DFT results

When tetragonal SnNaSbBr6 (P4_2nm) is calculated with r²SCAN+rVV10, the electric field gradient V_zz at Na is 0.099 ×10²¹ V/m², the EFG asymmetry (Na) is 0.63, the modulus of the sodium nuclear quadrupole coupling e²Qq/h is 0.248 MHz, the highest NQR transition frequency for Na is 0.132 MHz, the electric field gradient V_zz at Sn is -1.98 ×10²¹ V/m² and the EFG asymmetry (Sn) is 0.15.
When monoclinic Bi2Y6SbTe3 (C2/m) is calculated with r²SCAN+rVV10, the electric field gradient V_zz at Bi is 3.22 ×10²¹ V/m², the EFG asymmetry (Bi) is 0.28, the modulus of the bismuth nuclear quadrupole coupling e²Qq/h is 32.9 MHz, the highest NQR transition frequency for Bi is 5.44 MHz, the electric field gradient V_zz at Sb is 1.56 ×10²¹ V/m² and the EFG asymmetry (Sb) is 0.18.
When triclinic EuAgRb2F6 (P-1) is calculated with r²SCAN, the electric field gradient V_zz at Rb is -3.04 ×10²¹ V/m², the EFG asymmetry (Rb) is 0.50, the modulus of the rubidium nuclear quadrupole coupling e²Qq/h is 9.81 MHz, the highest NQR transition frequency for Rb is 5.11 MHz, the electric field gradient V_zz at Ag is 1.03 ×10²¹ V/m² and the EFG asymmetry (Ag) is 0.59.
When tetragonal Ag2LaCa (P4/mmm) is calculated with r²SCAN, the electric field gradient V_zz at Ca is 0.37 ×10²¹ V/m², the EFG asymmetry (Ca) is 0.00, the modulus of the calcium nuclear quadrupole coupling e²Qq/h is 0.361 MHz, the highest NQR transition frequency for Ca is 0.077 MHz, the electric field gradient V_zz at La is 6.90 ×10²¹ V/m² and the EFG asymmetry (La) is 0.00.